formula & space group & case & theory & remark & result \\
\hline
YSc3O6 & Ia-3 & - & PBEsol & - & volumetric mass density 4.27 g/cm^3; energy relative to competing phases 31 meV per atom \\
CF/GaTe van der Waals heterostructure & - & - & HSE06 with r2SCAN's spin-orbit shift & - & calculated bandgap of GaTe 2.11 eV; calculated bandgap of CF 4.91 eV \\
trigonal PtS₂ (0001) on top of hexagonal ZnO (101̄0) & - & - & r2SCAN+rVV10 & - & work of separation (WoS) 0.544 J/m^2; shortest interfacial contact distance 2.56 Å; interface dipole (ID) -0.516 eV \\
cubic Al (111) on top of rhombohedral Bi₂Te₃ (0001) & - & - & r2SCAN+rVV10 & this method failed a lab check: work of separation & work of separation (WoS) 0.457 J/m^2 \\
Ccce AuSn4(010) on Pm-3m NdHg(111) & - & - & r2SCAN+rVV10 & - & work of separation (WoS) 2.04 J/m^2; shortest interfacial contact distance 2.91 Å; work function of AuSn₄ minus that of NdHg 1.59 eV \\
trigonal Ti₂O (011̄1) on top of cubic InP (110) & - & - & r2SCAN+rVV10 & this method failed a lab check: work of separation & work of separation (WoS) 1.87 J/m^2 \\
tetragonal ZnGa₂Te₄ (100) on top of cubic ZnAl₂O₄ (100) & - & - & r2SCAN+rVV10 & - & work of separation (WoS) 1.06 J/m^2; shortest interfacial contact distance 1.90 Å; interface dipole (ID) 0.450 eV \\
monoclinic Al₂O₃ (100) on top of orthorhombic OsAs₂ (010) & - & - & r2SCAN+rVV10 & - & work of separation (WoS) 0.631 J/m^2; shortest interfacial contact distance 2.73 Å; interface dipole (ID) 0.877 eV \\
TaW & #227 & - & r2SCAN & - & work of adhesion to the (001) face of MgO calculated with the r²SCAN meta-GGA 0.76 J/m^2 \\
Cr (100)–ML α-In₂Se₃ (tetrahedral In down) interface & - & - & r2SCAN+rVV10 & the sheet didn't stay whole & unrelaxed work of adhesion 5.50 J/m^2; sheet-to-surface distance 1.60 Å; contact work function 4.17 eV; VL shift on addition of the two-dimensional layer 1.02 eV \\
Fd-3m Si(111) on Cmc21 Si2N2O(010) & - & - & r2SCAN+rVV10 & - & work of separation (WoS) 2.44 J/m^2; shortest interfacial contact distance 1.77 Å; interface dipole (ID) -0.267 eV \\
ZrTi₂Ni & #63 & - & r2SCAN & - & volumetric mass density 6.02 g/cm^3; energy relative to competing phases 16 meV per atom; cohesive energy per atom 5.15 eV atom⁻¹; N(E_F) 0.65 per eV per atom \\
F-43m ZnSe(110) on Pm-3m Mg3NF3(100) & - & - & r2SCAN+rVV10 with HSE06 band edges & - & valence band step from Mg₃NF₃ to ZnSe 1.50 eV; conduction band step from Mg₃NF₃ to ZnSe -1.64 eV \\
hexagonal Zr (101̄0) on top of orthorhombic Cu₃Al (100), fit 3 & - & - & r2SCAN+rVV10 & - & work of separation (WoS) 3.50 J/m^2; shortest interfacial contact distance 2.57 Å; work function of Zr minus that of Cu₃Al -1.04 eV \\
tetragonal MgF₂ (100) on top of monoclinic AlNbO₄ (201̄) & - & - & r2SCAN+rVV10 & - & work of separation (WoS) 0.493 J/m^2; shortest interfacial contact distance 2.08 Å; interface dipole (ID) 0.632 eV \\
Pt (110)–ML PtSe₂ interface & - & - & r2SCAN+rVV10 with HSE06 band edges & this method failed a lab check: a barrier's change between two contacts, against spectra & n-type Schottky barrier height 1.11 eV; p-type Schottky barrier height 0.634 eV \\
cubic Nb₃Al₂C (100) on top of cubic HfC (100) & - & - & r2SCAN+rVV10 & - & work of separation (WoS) 3.43 J/m^2; shortest interfacial contact distance 1.44 Å; work function of Nb₃Al₂C minus that of HfC -0.0613 eV \\
orthorhombic YScO₃ (001) on top of cubic Cu₃VSe₄ (110), fit 2 & - & - & r2SCAN+rVV10 & - & work of separation (WoS) 0.993 J/m^2; shortest interfacial contact distance 1.88 Å; interface dipole (ID) 0.0195 eV \\
Pa-3 PdAs2(100) on P4/nmm LaOF(001), fit 3 & - & - & r2SCAN+rVV10 & - & shortest interfacial contact distance 2.30 Å; interface dipole (ID) 0.247 eV \\
Pm-3m Pd3Sn(111) on P63/mmc WSe2(0001) & - & - & r2SCAN+rVV10 & this method failed a lab check: work of separation & work of separation (WoS) 0.789 J/m^2 \\
Ca₂Hg & #62 & (201)-oriented surface & r2SCAN & - & γ_surf 0.6 J/m^2 \\
cubic Rh₂P (110) on top of tetragonal PbTiO₃ (100), fit 2 & - & - & r2SCAN+rVV10 & - & shortest interfacial contact distance 2.16 Å; interface dipole (ID) 0.845 eV \\
I4/mcm Ba3SiO5(001) on R-3c Ga2O3(01-12) & - & - & r2SCAN+rVV10 & - & work of separation (WoS) 1.28 J/m^2; shortest interfacial contact distance 1.81 Å; interface dipole (ID) -2.79 eV \\
F-43m ScNiSb(110) on C2/c SrSiO3(11-1) & - & - & r2SCAN+rVV10 with HSE06 band edges & - & valence band step from SrSiO₃ to ScNiSb 4.71 eV; conduction band step from SrSiO₃ to ScNiSb -1.39 eV \\